First-principles data

| compound | case | method | remark | result |
|---|---|---|---|---|
| gaseous Mo(CH2CHCH2)I(CO)2 | - | ωB97X-D3(BJ) | - | permanent electric dipole moment (μ) 4.20 D |
| two-atom system of uncharged Pt and Bi in free space | lowest electronic state found, positive when Bi carries the partial positive charge | scalar-relativistic r2SCAN | - | dipole moment μ at an interatomic distance of 1 Å 2.36 D; dipole moment μ at an interatomic distance of 1.1 Å 1.95 D; dipole moment μ at an interatomic distance of 1.2 Å 1.55 D; dipole moment μ at an interatomic distance of 1.3 Å 1.54 D; dipole moment μ at an interatomic distance of 1.4 Å 1.34 D; dipole moment μ at an interatomic distance of 1.5 Å 0.63 D |
| gaseous Rh(C4H6) | name: (butadiene)rhodium | ωB97M-V without VV10//ωB97X-D3(BJ) | - | magnitude of the dipole moment 1.13 D |
| two-atom system of uncharged Cl and Zn in free space | lowest electronic state found, positive when Zn carries the partial positive charge | scalar-relativistic r2SCAN | - | dipole moment μ at an interatomic distance of 0.2 Å 0.43 D; dipole moment μ at an interatomic distance of 0.25 Å 0.39 D; dipole moment μ at an interatomic distance of 0.3 Å -4.78 D; dipole moment μ at an interatomic distance of 0.35 Å -4.91 D; dipole moment μ at an interatomic distance of 0.4 Å -2.21 D; dipole moment μ at an interatomic distance of 0.45 Å -3.58 D |
| gaseous Al(N(CH3)2)2(acac) | acac: acetylacetonate | PBE0-D3(BJ) | - | μ$_D$ 4.83 D; E$_{HOMO}$ -5.34 eV; calculated HOMO-LUMO gap (E$_{LUMO}$ − E$_{HOMO}$) 3.42 eV; ZPE 730.4 kJ/mol; S⦵ at 298 K 567 J/(mol K) |
| gaseous Mo(NEt2)6 | - | PBE0-D3(BJ) | a species has a lower, rearranged form | magnitude of the dipole moment 0.08 D; E$_{HOMO}$ -5.27 eV; calculated frontier orbital energy gap 3.64 eV; zero-point vibrational energy 2210.0 kJ/mol; standard absolute molar entropy, 298 K 960 J/(mol K); ω of the strongest IR band (harmonic) 3054 cm-1 |
| gaseous Ti(SiHCl2)I3 | - | ωB97X-D3(BJ) | - | permanent electric dipole moment (μ) 2.04 D |
| gaseous Hf(SiH3)Cl3 | - | ωB97X-D3(BJ) | - | permanent electric dipole moment (μ) 0.53 D |